ZnCa3 in P-6m2, no. 187
functional: MACE-MPA-0 (machine-learned potential)
formation enthalpy: -0.03 eV/atom